Simulation summary

formula & space group & system & theory & remark & result \\
\hline
tetragonal ordered InAs$_{0.5}$Sb$_{0.5}$ (100) surface & P4/nmm, tetragonal & 8.5 Å thick & DFT-HSE06 & doubtful & density of states within about 0.2 eV of the Fermi level 0.287 states/eV per atom \\
Mo$_{2}$O$_{3}$ & - & (10-11) surface slab, ≈10 Å thick, O → S substitution at the outermost O sites & DFT-PBEsol & - & density of states within about 0.2 eV of the Fermi level 0.354 states/eV per atom \\
NiAu2In & - & (100) film, about 8 Å thick ({110} on the underlying tetragonal axes), with Sn for the outermost In & DFT-HSE06 & doubtful & density of states within about 0.2 eV of the Fermi level 0.289 states/eV per atom \\
orthorhombic AgPd$_{8}$Zn$_{2}$ (010) surface & Immm, orthorhombic & 10.3 Å thick & optB88-vdW & - & density of states within about 0.2 eV of the Fermi level 1.073 states/eV per atom \\
tetragonal InPd$_{8}$ (110) surface & I4/mmm, tetragonal & 5.9 Å thick & DFT (LDA) & - & density of states within about 0.2 eV of the Fermi level 1.403 states/eV per atom \\
C$_{4}$Ta$_{2}$TiW & - & (100) surface slab, ≈9 Å thick, Ti → V substitution at the outermost Ti sites & DFT-HSE06 & - & density of states within about 0.2 eV of the Fermi level 0.280 states/eV per atom \\
orthorhombic O$_{4}$RuW (100) surface & Cmmm, orthorhombic & 13.5 Å thick & DFT-r2SCAN & - & density of states within about 0.2 eV of the Fermi level 0.568 states/eV per atom \\
Ge$_{2}$LaMgPd$_{2}$ & - & (10-10) surface slab, approximately 8 Å thick, indexed in the ordered unit cell, with Ag on the outermost Pd sites & rev-vdW-DF2 & doubtful & density of states within about 0.2 eV of the Fermi level 0.631 states/eV per atom \\
Pd$_{4}$W & - & (001) surface slab, ≈8 Å thick, Pd → Ag substitution at the outermost Pd sites & DFT-PBEsol & - & density of states within about 0.2 eV of the Fermi level 1.049 states/eV per atom \\
monoclinic FeNi$_{6}$Pd$_{2}$ & C2/m, monoclinic & - & DFT-PBEsol & - & density of states within about 0.2 eV of the Fermi level 1.125 states/eV per atom; spin polarisation near the Fermi level -70.14 %; largest spin moment on one atom 2.938 μB \\
tetragonal CoSn$_{4}$ (100) surface & P4/nbm, tetragonal & 6.2 Å thick & DFT-HSE06 & - & density of states within about 0.2 eV of the Fermi level 0.231 states/eV per atom; spin polarisation near the Fermi level -21.03 %; largest spin moment on one atom 1.583 μB \\
monoclinic Te$_{3}$TiZr (010) surface & P2$_{1}$/m, monoclinic & 3.8 Å thick & DFT (LDA) & - & density of states within about 0.2 eV of the Fermi level 0.966 states/eV per atom \\
tetragonal Pt$_{3}$Ti (100) surface & I4/mmm, tetragonal & 7.8 Å thick & DFT-r2SCAN & - & density of states within about 0.2 eV of the Fermi level 0.795 states/eV per atom \\
tetragonal Ge$_{2}$MnPt$_{7}$ (100) surface & I4/mmm, tetragonal & 5.9 Å thick & DFT-HSE06 & - & density of states within about 0.2 eV of the Fermi level 0.407 states/eV per atom; spin polarisation near the Fermi level 1.97 %; largest spin moment on one atom 4.516 μB \\
monoclinic B$_{2}$FeNi & P2$_{1}$/m, monoclinic & - & DFT-r2SCAN & - & density of states within about 0.2 eV of the Fermi level 0.390 states/eV per atom \\
HfMn$_{3}$Ta$_{2}$ & - & (110) surface slab, ≈9 Å thick, Mn → Re substitution at the outermost Mn sites & DFT-r2SCAN & - & density of states within about 0.2 eV of the Fermi level 0.769 states/eV per atom \\
rhombohedral AgAl$_{4}$Co$_{2}$Ir (11-20) surface & R-3m, rhombohedral & 4.2 Å thick & DFT-PBEsol & - & density of states within about 0.2 eV of the Fermi level 0.775 states/eV per atom \\
Zr2Co3Al & P63/mmc & (10-10) surface, 13.1 Å film & r2SCAN+rVV10 & - & density of states within about 0.2 eV of the Fermi level 0.918 states/eV per atom \\
BaGa3Al & - & (100) film, about 11 Å thick, with Sn for the outermost Al & DFT-r2SCAN & doubtful & density of states within about 0.2 eV of the Fermi level 0.383 states/eV per atom \\
tetragonal BaCoNiP$_{2}$ (100) surface & I-4m2, tetragonal & 7.6 Å thick & DFT-HSE06 & - & density of states within about 0.2 eV of the Fermi level 0.300 states/eV per atom \\
tetragonal Au$_{3}$CuHf$_{2}$ (110) surface & P4mm, tetragonal & 9.8 Å thick & r2SCAN+rVV10 & doubtful & density of states within about 0.2 eV of the Fermi level 0.295 states/eV per atom \\
Ru$_{2}$Ta$_{3}$W & - & (101) surface slab, approximately 9 Å thick, {310} in cubic notation, with cobalt replacing the outermost ruthenium & N12 & - & density of states within about 0.2 eV of the Fermi level 0.992 states/eV per atom; largest spin moment on one atom 0.009 μB \\
Ca3CuN2O & P4/mmm & (110) surface, 4.9 Å film & HISS & - & density of states within about 0.2 eV of the Fermi level 0.585 states/eV per atom \\
tetragonal C$_{2}$CoSc (100) surface & P4/nmm, tetragonal & 8.3 Å thick & DFT-HSE06 & - & density of states within about 0.2 eV of the Fermi level 0.149 states/eV per atom \\